Calculations on ZrCo3Si2 (#191) with HSE06 yield a density of states within about 0.2 eV of the Fermi level of 0.306 states/eV per atom, a shear modulus (Hill average) of 150.4 GPa, a Young's modulus (Hill average) of 368.6 GPa, an elastic constant C11 of 415.6 GPa, an elastic constant C12 of 88.13 GPa and an elastic constant C13 of 133.6 GPa. Calculations on Ag5Sn (P-62m) (+2% biaxial strain in the (0001) plane) with r²SCAN yield a lowest optical phonon at the zone centre (negative if imaginary) of 65.41 cm⁻¹. With LDA, we obtain for Fe2CoNi3 (#10) (at the lattice parameters of Fe2CoPt3) a net magnetic moment of 1.6 μB/atom. Calculations on HfNbCSb (#186) with r²SCAN yield a volume of 17 Å³/atom.